Relaxed structures from a DFT study of these cases:
- N on O's site with added F near the interface of amorphous Al2O3 on amorphous InGaZnO4
- N on O's site near the interface of amorphous Al2O3 on amorphous InGaZnO4

They can include metastable forms and reference structures, such as a clean host or a free molecule. Learned potentials proposed many of the starting structures, and made any amorphous part.

A periodic cell (Al52Ga20In20NO157Zn20, charge +2, net moment 1 μB), relaxed in r2SCAN:
270
Lattice="11 0 0 0 11 0 0 0 25.6374" pbc="T T T"
O 0.26 9.916 0.22
Ga 8.29 3.726 0.302
O 7.551 9.439 0.26
In 2.541 3.915 0.461
Zn 6.915 0.22 0.629
Zn 3.511 0.57 0.641
O 5.741 7.155 0.782
Ga 5.649 5.215 1.042
In 9.417 9.07 1.029
O 8.966 5.293 1.111
In 10.934 6.128 1.073
In 3.519 7.458 1.075
O 1.358 7.723 1.119
O 5.793 3.137 1.163
O 3.806 5.351 1.284
O 3.356 9.825 1.513
O 3.041 2.197 1.648
O 9.074 2.625 1.581
O 0.397 0.965 1.725
Zn 10.98 2.892 1.65
Zn 1.489 9.676 1.779
O 0.914 4.498 2.174
O 5.851 0.211 2.383
O 9.76 7.503 2.486
O 8.836 10.522 2.505
Ga 5.787 2.062 2.581
O 6.386 5.335 2.815
Zn 8.6 5.749 2.988
O 4.235 7.72 3.05
Ga 10.41 0.256 3.088
Ga 2.79 2.005 3.438
In 4.269 9.886 3.386
Zn 8.811 2.813 3.458
O 0.52 9.744 3.491
O 1.323 6.801 3.751
In 6.122 7.208 3.808
Ga 10.924 7.966 3.841
O 7.14 2.032 3.853
O 4.574 2.6 3.905
Ga 1.475 4.94 3.899
Zn 5.04 4.59 4.04
O 2.902 0.334 4.135
In 7.366 10.888 4.107
O 9.415 4.427 4.286
O 10.157 1.481 4.435
O 1.651 3.045 4.399
O 6.043 9.25 4.449
O 3.283 5.138 4.61
Zn 3.1 7.117 4.579
O 7.948 6.755 4.738
Zn 1.698 10.093 5.082
O 3.203 8.92 5.264
Ga 5.597 2.264 5.521
Zn 10.909 3.231 5.487
O 8.766 10.159 5.478
O 6.154 4.048 5.631
O 10.632 8.165 5.618
O 5.168 6.747 5.74
O 0.862 4.997 5.812
O 6.362 0.684 5.912
In 8.246 4.816 5.978
In 8.618 8.192 6.228
In 5.019 8.695 6.343
In 9.783 0.711 6.397
In 2.689 4.022 6.358
O 3.943 2.236 6.589
Zn 0.185 6.571 6.602
O 0.832 10.764 6.748
O 9.403 2.889 6.761
Zn 2.363 1.05 7.095
O 1.229 2.644 7.177
Zn 5.615 5.435 7.163
O 9.294 6.344 7.202
O 6.943 8.8 7.425
O 1.439 7.674 7.614
O 4.541 10.267 7.559
O 7.326 4.594 7.934
In 6.598 10.94 7.855
O 4.02 4.449 8.029
Ga 0.672 9.31 7.954
O 8.566 0.654 8.082
Ga 4.325 2.589 8.473
In 8.092 2.728 8.512
O 6.033 1.879 8.647
O 10.013 9.144 8.748
O 5.55 6.54 8.848
In 0.239 3.097 8.927
Zn 8.693 5.63 8.938
O 3.171 1.087 9.001
Ga 3.622 10.184 9.11
Zn 1.917 7.136 9.309
O 1.847 9.741 9.399
In 6.631 8.215 9.473
O 9.512 3.972 9.611
O 10.795 1.183 9.676
Ga 4.585 5.277 9.859
O 1.729 3.957 10.029
O 7.094 10.209 10.022
O 4.617 9.038 10.091
In 9.117 10.97 10.086
Zn 1.486 0.526 10.155
O 8.318 7.086 10.198
O 4.527 3.355 10.32
Ga 9.964 8.017 10.259
O 3.169 6.384 10.419
O 0.318 6.822 10.43
O 7.998 1.842 10.538
Zn 6.068 2.015 10.666
Ga 2.861 3.069 11.238
Ga 4.468 7.587 11.294
O 9.791 9.432 11.448
O 5.449 5.929 11.54
O 2.168 1.428 11.689
In 1.129 5.329 11.677
In 9.203 2.925 11.791
Zn 6.058 10.33 11.921
Zn 7.505 6.351 11.964
O 6.029 8.4 12.128
O 5.386 1.111 12.173
O 0.017 3.629 12.316
O 8.143 4.62 12.422
O 2.856 4.355 12.517
N 3.225 8.076 12.61
O 10.063 1.1 12.786
Ga 0.88 1.372 13.025
Zn 4.47 5.078 13.208
Ga 9.703 8.957 13.235
O 8.314 7.696 13.335
O 3.59 7.183 13.538
Ga 2.023 9.231 13.47
O 0.445 8.268 13.552
Ga 5.907 2.026 13.682
O 0.492 5.653 13.676
O 7.757 2.221 13.791
O 5.83 3.87 13.855
Ga 6.691 8.405 13.913
O 1.519 10.877 13.957
Al 7.722 4.096 14.059
O 6.473 10.219 14.075
Al 0.056 4.021 14.155
O 1.011 2.548 14.367
O 9.501 9.955 14.734
In 9.275 1.072 14.829
Al 0.545 6.967 14.774
O 9.407 3.821 14.866
O 7.411 5.593 15.059
O 3.023 9.179 15.091
O 5.683 7.628 15.314
O 5.307 1.451 15.357
O 4.116 5.713 15.389
Al 3.656 7.52 15.456
O 1.978 6.781 15.713
Al 1.984 10.474 15.743
Al 6.215 10.939 15.664
O 10.181 7.248 15.802
O 3.065 3.414 15.861
Al 5.794 5.693 15.88
Al 1.404 2.549 16.113
O 0.657 4.303 16.072
Al 2.475 5.061 16.09
Al 8.583 6.51 16.102
O 7.82 0.338 16.277
O 2.276 1.046 16.339
Al 9.81 9.01 16.256
Al 4.577 2.748 16.417
O 8.12 8.267 16.369
O 0.502 9.687 16.387
O 10.53 1.895 16.487
Al 9.773 3.574 16.694
O 5.745 4.078 16.752
O 5.501 9.78 16.79
Al 6.473 8.236 16.976
O 8.88 5.142 17.218
O 8.057 2.809 17.281
O 3.924 7.702 17.342
O 6.614 6.39 17.405
Al 7.248 4.313 17.655
O 2.732 10.185 17.677
Al 7.872 1.163 17.826
O 4.297 1.948 17.948
O 2.495 5.243 17.863
Al 4.196 9.35 17.893
O 1.525 2.607 18.078
Al 0.994 9.605 18.089
Al 2.631 1.097 18.172
Al 2.699 6.894 18.379
O 10.116 9.111 18.446
O 10.302 3.528 18.507
Al 1.132 4.329 18.649
O 1.34 7.976 18.589
O 6.461 0.531 18.683
Al 10.867 1.804 18.652
O 6.692 8.508 18.745
O 0.864 0.215 18.831
O 9.31 0.823 18.779
O 0.089 5.766 18.88
Al 9.43 5.061 19.21
Al 7.169 6.788 19.177
O 8.911 6.857 19.326
Al 10.66 7.446 19.264
O 7.433 4.754 19.358
Al 5.104 1.527 19.495
Al 9.45 10.295 19.642
O 4.525 9.365 19.666
Al 6.358 9.98 19.829
O 3.319 0.908 19.904
O 3.434 6.75 19.971
O 0.423 1.914 20.448
O 1.854 4.256 20.35
O 5.925 6.399 20.389
O 5.967 2.812 20.472
O 7.979 10.167 20.525
Al 0.956 0.198 20.715
Al 6.13 4.629 20.81
Al 4.82 7.773 20.765
O 5.545 0.363 20.908
O 9.741 4.723 20.935
O 2.063 9.76 20.854
O 0.079 7.487 20.993
Al 3.738 10.495 20.965
Al 2.925 5.479 21.081
O 10.442 10.327 21.054
Al 1.276 2.999 21.471
O 6.172 8.792 21.487
O 4.357 4.588 21.664
Al 6.58 1.66 21.83
Al 0.026 5.789 21.803
Al 1.647 8.17 21.773
O 3.596 8.212 22.037
O 8.249 2.332 22.245
O 1.787 6.28 22.165
Al 7.576 9.611 22.154
O 7.17 4.845 22.319
Al 8.859 4.185 22.384
O 0.969 0.468 22.524
O 2.671 2.452 22.492
O 0.391 3.959 22.623
O 3.843 10.917 22.776
Al 4.123 3.359 22.919
Al 10.591 10.229 22.857
O 6.973 0.091 23.03
O 9.045 9.067 22.994
O 5.594 2.392 23.134
O 9.764 5.925 23.093
Al 2.441 0.851 23.296
O 0.757 8.862 23.266
Al 6.571 5.731 23.734
O 5.014 6.415 23.722
Al 4.13 7.883 23.659
Al 5.33 10.786 23.747
Al 9.251 7.449 23.754
Al 8.679 1.702 23.863
O 9.979 0.523 24.179
O 9.286 3.529 24.21
O 7.566 7.138 24.223
Al 0.072 3.925 24.315
O 5.347 9.089 24.285
O 4.038 3.441 24.687
O 2.806 8.028 24.773
O 2.111 0.547 24.953
Al 5.693 2.6 25.013
Al 1.031 8.398 24.995
O 6.678 4.564 25.115
O 5.183 0.775 25.232
O 7.485 1.921 25.178
O 0.994 5.14 25.172
O 10.256 7.658 25.203
Al 6.532 8.171 25.245
O 0.563 2.587 25.352
Al 0.407 0.751 25.488

A periodic cell (Al52Ga20In20NO157Zn20, charge -1), relaxed in r2SCAN:
270
Lattice="11 0 0 0 11 0 0 0 25.6374" pbc="T T T"
Ga 8.298 3.743 0.338
O 7.596 9.488 0.256
O 0.291 9.922 0.271
In 2.577 3.95 0.5
Zn 6.912 0.25 0.641
Zn 3.576 0.523 0.659
O 5.736 7.194 0.753
Ga 5.706 5.299 1.105
O 8.974 5.313 1.129
In 3.58 7.497 1.105
In 9.425 9.089 1.1
O 5.879 3.215 1.199
In 10.945 6.138 1.165
O 1.385 7.713 1.165
O 3.849 5.373 1.337
O 3.098 2.194 1.611
O 9.077 2.642 1.63
O 3.368 9.789 1.566
Zn 10.981 2.886 1.663
O 0.419 0.968 1.774
Zn 1.498 9.636 1.866
O 0.926 4.473 2.183
O 5.818 0.273 2.308
Ga 5.834 2.086 2.588
O 9.682 7.523 2.564
O 8.85 10.551 2.561
O 6.403 5.523 2.899
Zn 8.468 5.792 2.995
O 4.292 7.687 3.121
Ga 10.422 0.282 3.153
Ga 2.868 2.003 3.403
In 4.341 9.867 3.439
Zn 8.858 2.814 3.536
O 0.464 9.711 3.538
O 1.117 6.71 3.754
O 7.167 2.017 3.876
O 4.612 2.65 3.889
Zn 4.996 4.659 4
Ga 1.363 4.856 3.966
Ga 10.791 7.965 3.989
O 2.947 0.324 4.074
In 7.457 10.886 4.232
O 1.653 2.973 4.327
O 9.336 4.496 4.275
In 6.057 7.297 4.29
Zn 2.919 7.12 4.376
O 6.089 9.359 4.41
O 10.097 1.425 4.551
O 3.215 5.162 4.582
O 7.947 6.858 5.013
Zn 1.687 10.231 5.059
O 3.04 8.866 5.191
Ga 5.707 2.355 5.52
O 6.169 4.168 5.544
Zn 0.094 2.868 5.614
O 8.812 10.056 5.611
O 10.675 8.059 5.788
O 0.815 4.818 5.866
O 6.527 0.802 6
In 8.248 4.935 5.971
O 5.067 6.813 6.114
In 2.763 3.964 6.346
O 4.126 2.282 6.589
In 8.694 8.194 6.648
In 9.81 0.471 6.715
Zn 0.257 6.431 6.712
O 0.846 10.675 6.739
In 3.944 8.313 6.984
O 1.45 2.442 7.119
O 9.683 2.585 7.065
Zn 2.748 0.889 7.296
Zn 5.631 5.397 7.378
O 9.384 6.199 7.383
O 1.777 7.533 7.555
O 4.053 10.375 7.646
O 6.965 8.746 7.744
O 7.386 4.378 7.808
Ga 0.802 9.136 7.795
In 6.293 10.784 7.781
O 3.957 4.538 7.975
O 8.402 0.356 8.336
In 8.036 2.516 8.536
Ga 4.418 2.781 8.514
O 10.096 8.835 8.454
O 6.021 1.843 8.641
In 0.21 3.012 8.734
Zn 8.481 5.48 9.033
O 4.231 8.078 9.053
O 3.203 1.506 9.234
O 5.995 6.037 9.313
O 1.844 9.633 9.29
O 10.911 1.04 9.382
Zn 2.195 7.324 9.474
In 6.382 8.096 9.646
Ga 3.812 9.838 9.603
O 9.433 3.8 9.662
O 1.628 3.886 9.949
O 5.733 10.292 9.871
Zn 1.623 0.427 9.961
Ga 9.992 7.873 10.05
O 8.319 7.047 10.225
In 9.332 0.13 10.326
O 4.606 3.454 10.363
Ga 4.706 5.291 10.368
O 0.439 6.817 10.36
Zn 5.986 1.266 10.532
O 7.92 1.661 10.642
O 3.15 6.315 10.807
Ga 2.895 2.865 10.961
O 9.729 9.323 11.229
N 3.48 9.401 11.503
O 2.1 1.319 11.584
In 1.204 5.196 11.57
In 9.131 2.976 11.698
Ga 4.223 7.553 11.907
Zn 7.478 6.359 11.982
O 5.998 8.395 11.974
O 5.365 5.929 12.067
O 5.185 1.224 12.25
O 0.004 3.462 12.336
O 8.163 4.65 12.44
Zn 4.997 10.312 12.371
O 10.041 0.915 12.456
O 2.809 4.016 12.459
Ga 0.823 1.325 12.837
Ga 2.146 9.186 12.816
Ga 9.76 8.959 13.043
Zn 4.32 4.726 13.332
O 8.327 7.762 13.268
O 0.51 8.269 13.261
O 3.217 7.682 13.461
O 0.511 5.561 13.552
Ga 5.977 2.018 13.651
O 7.844 2.197 13.711
O 1.551 10.704 13.722
Ga 6.694 8.447 13.77
O 5.902 3.818 13.976
O 6.305 10.227 14.019
Al 0.06 3.938 14.119
Al 7.749 4.09 14.061
O 0.688 2.23 14.413
Al 0.62 6.981 14.505
O 9.568 9.998 14.546
In 9.401 1.131 14.739
O 9.411 3.791 14.874
O 7.45 5.608 15.024
O 4.101 5.697 15.184
Al 3.586 7.501 15.218
O 5.718 7.627 15.197
O 5.381 1.473 15.368
O 3.193 9.33 15.443
Al 1.829 10.471 15.445
O 10.214 7.278 15.52
O 1.949 6.76 15.591
Al 6.299 10.978 15.622
O 3.06 3.361 15.769
Al 5.791 5.746 15.775
O 0.709 4.232 15.93
Al 2.448 5.044 16.019
Al 8.653 6.529 15.997
Al 9.843 9.008 16.019
Al 1.389 2.468 16.113
O 7.922 0.375 16.192
O 2.214 0.915 16.318
O 8.19 8.281 16.317
Al 4.606 2.772 16.393
O 0.484 9.698 16.357
O 10.496 1.892 16.59
Al 9.751 3.582 16.707
O 5.709 4.161 16.738
O 5.615 9.803 16.724
Al 6.51 8.24 16.948
Al 3.954 9.39 17.051
O 8.944 5.202 17.163
O 3.987 7.635 17.194
O 8.036 2.887 17.252
O 6.651 6.41 17.35
Al 7.247 4.435 17.606
Al 7.927 1.215 17.759
O 2.506 5.268 17.79
O 4.283 1.974 17.919
O 1.554 2.615 18.039
O 2.815 10.204 17.988
Al 1.035 9.635 18.099
Al 2.649 1.054 18.202
Al 2.805 6.93 18.346
O 10.322 3.562 18.501
O 1.389 7.958 18.485
O 6.481 0.612 18.57
Al 10.866 1.819 18.645
O 10.223 9.146 18.578
Al 1.195 4.341 18.669
O 6.79 8.549 18.684
O 0.86 0.26 18.839
O 9.285 0.843 18.817
O 0.144 5.77 18.921
Al 9.465 5.096 19.223
Al 7.225 6.85 19.159
O 7.487 4.813 19.32
O 8.972 6.884 19.309
Al 10.734 7.478 19.262
Al 5.123 1.597 19.48
Al 6.341 10.079 19.631
Al 9.426 10.297 19.684
O 3.364 0.987 19.944
O 4.685 9.358 19.879
O 3.469 6.764 19.961
O 1.926 4.25 20.348
O 5.963 6.449 20.343
O 0.447 1.96 20.449
O 5.993 2.899 20.443
O 7.911 10.056 20.495
Al 0.939 0.229 20.735
Al 6.163 4.7 20.806
O 5.664 0.458 20.855
Al 4.891 7.836 20.856
O 2.052 9.792 20.864
Al 3.754 10.501 20.909
O 9.761 4.757 20.951
O 0.123 7.529 20.997
Al 2.954 5.521 21.082
O 10.389 10.432 21.112
Al 1.314 3.022 21.491
O 4.388 4.643 21.677
Al 6.608 1.721 21.818
Al 0.035 5.832 21.815
Al 1.677 8.197 21.805
O 6.205 8.586 21.881
O 3.559 8.178 22.085
O 1.786 6.271 22.168
Al 7.565 9.591 22.172
O 8.279 2.376 22.256
O 7.199 4.906 22.323
Al 8.885 4.229 22.415
O 1 0.5 22.541
O 2.704 2.487 22.526
O 0.405 3.97 22.641
O 3.896 10.942 22.73
Al 4.154 3.416 22.936
Al 10.599 10.259 22.898
O 7.005 0.122 23.029
O 9.069 9.097 23.021
O 5.636 2.468 23.127
O 9.779 5.975 23.102
Al 2.491 0.86 23.298
O 0.77 8.884 23.301
Al 4.161 7.914 23.692
Al 5.364 10.803 23.737
Al 6.59 5.784 23.752
O 5.019 6.429 23.757
Al 9.269 7.488 23.8
Al 8.7 1.723 23.874
O 10.006 0.545 24.208
O 9.314 3.556 24.229
Al 0.104 3.924 24.343
O 7.596 7.165 24.286
O 5.305 9.153 24.404
O 4.07 3.495 24.704
O 2.817 8.027 24.803
O 2.157 0.532 24.959
Al 5.725 2.668 25.026
Al 1.05 8.403 25.039
O 6.704 4.602 25.121
O 5.198 0.838 25.195
O 7.509 1.958 25.188
O 0.997 5.147 25.217
O 10.275 7.675 25.256
Al 6.553 8.227 25.265
O 0.589 2.576 25.37
Al 0.459 0.746 25.526

A periodic cell (Al52FGa20In20NO157Zn20, charge +4), relaxed in r2SCAN:
271
Lattice="11 0 0 0 11 0 0 0 25.6374" pbc="T T T"
Ga 8.288 3.724 0.298
O 7.571 9.475 0.288
O 0.282 9.89 0.27
In 2.581 3.952 0.42
Zn 6.889 0.249 0.593
Zn 3.519 0.582 0.639
O 5.687 7.219 0.72
Ga 5.721 5.317 1.034
In 10.888 6.116 1.003
In 3.557 7.452 1.103
In 9.413 9.082 1.09
O 5.874 3.218 1.169
O 8.967 5.269 1.173
O 1.382 7.652 1.254
O 3.859 5.325 1.391
O 9.077 2.611 1.596
Zn 10.979 2.852 1.577
O 3.36 9.87 1.603
O 3.008 2.217 1.656
O 0.417 0.942 1.757
Zn 1.497 9.628 1.816
O 0.953 4.476 2.058
O 5.925 0.295 2.372
Ga 5.889 2.114 2.562
O 9.776 7.48 2.55
O 8.905 10.455 2.664
O 6.453 5.565 2.824
Zn 8.509 5.844 3.008
O 4.221 7.666 3.129
Ga 10.457 0.275 3.16
Ga 2.88 2.105 3.447
In 4.386 9.841 3.386
Zn 8.911 2.841 3.466
O 0.543 9.69 3.547
Ga 1.58 4.847 3.691
O 4.64 2.752 3.827
Zn 5.008 4.72 3.804
O 7.203 2.147 3.904
Ga 10.855 7.944 3.953
In 6.052 7.278 4.237
In 7.447 10.916 4.185
O 3.094 0.459 4.273
O 1.002 6.488 4.339
O 9.524 4.418 4.404
O 6.125 9.322 4.353
O 1.66 3.114 4.465
O 3.253 5.202 4.514
Zn 2.925 7.175 4.491
O 10.154 1.418 4.555
O 7.976 6.837 4.91
Zn 1.674 10.312 5.062
O 3.029 8.946 5.205
Ga 5.844 2.56 5.404
Zn 10.825 3.145 5.429
O 6.197 4.344 5.48
O 10.58 8.174 5.747
O 6.125 0.793 5.753
O 8.518 10.274 5.928
Zn 4.047 0.576 6.001
In 8.244 4.955 5.973
O 4.95 6.799 6.027
In 2.915 4.153 6.332
O 4.113 2.446 6.481
Zn 0.29 6.224 6.612
In 8.622 8.183 6.604
O 0.82 10.609 6.747
O 0.899 4.341 6.819
In 9.934 0.567 6.907
O 9.684 2.708 7.027
In 3.972 8.294 7.01
O 4.54 10.296 7.245
O 9.441 6.21 7.259
Ga 0.527 8.868 7.268
Zn 5.657 5.504 7.367
O 1.698 7.438 7.424
In 6.698 10.759 7.551
O 6.941 8.637 7.709
O 7.365 4.545 7.849
O 4.043 4.514 8.034
O 8.479 0.475 8.424
O 10.095 8.832 8.407
O 6.086 1.887 8.492
Ga 4.419 2.674 8.479
In 8.061 2.675 8.592
In 0.152 3.41 8.683
O 3.329 1.16 8.941
Zn 8.55 5.656 8.999
O 3.555 8.659 9.008
O 10.89 1.28 9.117
Ga 4.071 10.451 9.105
O 5.719 6.388 9.157
Zn 2.148 7.313 9.391
O 5.848 10.416 9.612
Zn 1.601 0.93 9.744
O 9.442 4.034 9.666
In 6.495 8.286 9.721
O 1.677 3.972 9.947
Ga 10.049 7.978 10.076
Ga 4.7 5.258 10.18
O 8.344 7.154 10.221
O 4.528 3.391 10.321
O 0.463 6.835 10.286
In 9.363 0.23 10.464
Zn 6.151 1.273 10.483
O 1.614 9.91 10.48
O 7.982 1.915 10.579
O 3.224 6.366 10.697
Ga 2.865 3.118 11.157
O 3.585 10.194 11.218
O 10.074 9.379 11.256
N 2.444 9.742 11.39
F 7.693 10.295 11.441
O 2.119 1.511 11.521
In 9.184 3.096 11.739
In 1.13 5.359 11.657
O 5.727 8.431 11.671
O 5.492 5.752 11.938
Ga 4.368 7.246 11.935
Zn 7.53 6.421 12.031
O 5.402 1.111 12.236
O 10.123 1.035 12.323
O 0.044 3.63 12.33
Zn 5.869 10.239 12.34
O 8.214 4.731 12.512
O 2.797 4.283 12.558
Ga 0.881 1.35 12.854
Ga 9.807 9.047 13.047
O 8.316 7.864 13.189
O 3.334 7.656 13.335
Zn 4.411 4.726 13.416
Ga 2.135 9.121 13.386
O 0.472 8.296 13.528
O 0.379 5.688 13.634
Ga 6.074 1.988 13.664
O 7.936 2.222 13.741
O 1.528 10.846 13.791
O 5.956 3.793 14.012
Al 7.779 4.144 14.112
Al 0.026 4.029 14.152
O 6.435 10.159 14.221
O 0.637 2.318 14.384
Ga 7.139 8.498 14.408
O 9.48 10.002 14.601
Al 0.508 6.994 14.745
In 9.389 1.124 14.838
O 9.398 3.87 14.952
O 7.446 5.69 15.054
O 3.05 9.298 15.099
O 4.132 5.762 15.197
Al 3.658 7.599 15.259
O 5.68 7.652 15.321
O 5.402 1.491 15.367
O 1.998 6.821 15.614
Al 1.928 10.567 15.556
O 3.096 3.43 15.713
Al 5.798 5.772 15.828
O 10.141 7.321 15.819
Al 6.229 10.99 15.774
O 0.752 4.313 15.914
Al 2.488 5.093 15.993
Al 1.391 2.567 16.061
Al 8.569 6.529 16.193
O 8.011 8.362 16.194
Al 9.818 9.107 16.196
O 7.891 0.341 16.296
O 2.275 1.077 16.273
O 0.481 9.804 16.306
Al 4.61 2.8 16.36
O 10.494 1.922 16.585
Al 9.682 3.557 16.751
O 5.699 4.198 16.764
O 5.499 9.816 16.852
Al 6.375 8.24 17.036
O 7.99 2.855 17.308
O 8.884 5.152 17.259
O 3.967 7.722 17.299
O 6.708 6.44 17.389
Al 7.199 4.378 17.688
O 2.728 10.266 17.713
Al 7.886 1.195 17.841
O 2.513 5.271 17.776
O 4.311 2.009 17.897
Al 4.145 9.38 17.882
O 1.546 2.647 18.023
Al 1.008 9.677 18.005
Al 2.656 1.137 18.12
Al 2.712 6.924 18.317
O 10.095 9.16 18.351
O 10.323 3.57 18.508
O 1.349 8.032 18.489
Al 10.874 1.833 18.633
Al 1.178 4.357 18.629
O 6.456 0.57 18.659
O 0.831 0.243 18.816
O 9.3 0.884 18.82
O 0.136 5.803 18.848
O 6.738 8.535 18.757
Al 9.469 5.107 19.192
Al 7.206 6.828 19.218
Al 10.703 7.494 19.204
O 8.953 6.905 19.275
O 7.427 4.828 19.378
Al 5.108 1.586 19.461
Al 9.461 10.323 19.612
O 4.536 9.399 19.657
Al 6.361 10.023 19.814
O 3.341 0.975 19.867
O 3.414 6.797 19.939
O 1.888 4.28 20.325
O 0.451 1.946 20.427
O 5.921 6.457 20.398
O 5.974 2.866 20.453
O 7.988 10.191 20.506
Al 0.953 0.224 20.693
Al 6.131 4.682 20.816
Al 4.808 7.825 20.765
O 5.56 0.418 20.892
O 9.745 4.794 20.919
O 0.112 7.54 20.941
O 2.088 9.811 20.854
Al 3.753 10.569 20.929
O 10.451 10.332 21.032
Al 2.93 5.525 21.063
Al 1.291 3.035 21.45
O 6.161 8.848 21.499
O 4.361 4.633 21.661
Al 6.595 1.716 21.803
Al 0.023 5.851 21.78
Al 1.664 8.207 21.752
O 3.581 8.214 22.053
Al 7.584 9.655 22.137
O 8.268 2.374 22.239
O 1.777 6.301 22.153
O 7.188 4.887 22.317
Al 8.884 4.221 22.373
O 0.956 0.492 22.519
O 2.664 2.491 22.513
O 0.358 3.964 22.593
Al 10.597 10.243 22.834
O 3.849 10.964 22.75
Al 4.131 3.393 22.902
O 7 0.141 23.03
O 9.05 9.103 22.988
O 5.606 2.43 23.123
O 9.778 5.978 23.087
Al 2.434 0.868 23.285
O 0.758 8.872 23.273
Al 6.584 5.786 23.718
O 5.022 6.462 23.726
Al 4.123 7.922 23.677
Al 5.335 10.846 23.715
Al 8.682 1.705 23.846
Al 9.26 7.494 23.752
O 9.986 0.522 24.202
O 9.304 3.548 24.228
O 7.578 7.189 24.235
Al 0.092 3.902 24.287
O 5.335 9.155 24.289
O 4.072 3.495 24.681
O 2.802 8.042 24.831
O 2.124 0.516 24.95
Al 5.716 2.654 25
Al 1.033 8.41 24.999
O 6.707 4.63 25.109
O 1.004 5.138 25.137
O 5.178 0.829 25.222
O 7.494 1.958 25.171
O 10.263 7.676 25.231
Al 6.533 8.237 25.226
O 0.594 2.566 25.335
Al 0.422 0.723 25.482
